Simulation summary

Task: estimate the PBEsol result for WMoN2 [P63/mmc] (+1% uniaxial strain along [1-100]) (remark: doubtful).
Answer: energy relative to the unstrained cell 1.365 meV/atom

Q: What does PET-OMat-S (machine-learned potential) give for NV [#194] (+1% biaxial strain in the (0001) plane)?
A: The energy relative to the unstrained cell is 3.689 meV/atom and the mean in-plane stress, positive in tension is 6.678 GPa.

Task: estimate the PET-OMat-S (machine-learned potential) result for As<sub>3</sub>Nb<sub>2</sub>P<sub>5</sub>W<sub>2</sub> [#8] (+1% uniaxial strain along [010]).
Answer: energy relative to the unstrained cell 1.107 meV/atom and uniaxial stress, positive in tension 2.046 GPa

Q: What does PBE give for LaPb2NbO6 [Amm2] (+1.5% biaxial strain in the (001) plane, other dimensions held)?
A: The energy relative to the unstrained cell is 3.311 meV/atom and the mean in-plane stress, positive in tension is 2.125 GPa.

Q: What does PBE give for Hf<sub>3</sub>N<sub>4</sub>O<sub>6</sub>Zr<sub>3</sub> [#8] (+3% uniaxial strain along [010])?
A: The energy relative to the unstrained cell is 8.429 meV/atom and the uniaxial stress, positive in tension is 6.452 GPa.

Task: estimate the CHGNet 0.3.0 (machine-learned potential) result for La2SO6 [C2/c] (+1.6% biaxial strain in the (010) plane, other dimensions held).
Answer: energy relative to the unstrained cell 4.466 meV/atom and mean in-plane stress, positive in tension 3.054 GPa

Q: What does EAM (force field) give for AlCu [#187] (+1.6% biaxial strain in the (0001) plane) (remark: doubtful: it relaxed to a cell whose proportions differ from the given one's by over 8%)?
A: The energy relative to the unstrained cell is 3.435 meV/atom and the mean in-plane stress, positive in tension is 2.388 GPa.

Task: estimate the PBEsol result for N<sub>5</sub>Nb<sub>2</sub>Ti<sub>2</sub>V [#107] (+1% biaxial strain in the (100) plane) (remark: doubtful).
Answer: energy relative to the unstrained cell 2.752 meV/atom

Q: What does rigid-ion Morse (force field) give for AlO<sub>8</sub>Sc<sub>3</sub>Zn<sub>2</sub> [#166] (-1% biaxial strain in the (0001) plane)?
A: The energy relative to the unstrained cell is 2.384 meV/atom and the mean in-plane stress, positive in tension is -3.443 GPa.

Q: What does PBE+D3(BJ) give for Se [P3121] (-1.5% biaxial strain in the (0001) plane)?
A: The energy relative to the unstrained cell is 1.112 meV/atom and the mean in-plane stress, positive in tension is -0.503 GPa.

Task: estimate the PBE+D3 result for AlAsGaSb [#156] (+3.6% uniaxial strain along [1-100]).
Answer: energy relative to the unstrained cell 8.862 meV/atom and uniaxial stress, positive in tension 3.022 GPa

Q: What does Tersoff (force field) give for α-quartz SiO2 [P3221] (-1.2% biaxial strain in the (0001) plane)?
A: The energy relative to the unstrained cell is 1.302 meV/atom and the mean in-plane stress, positive in tension is -1.272 GPa.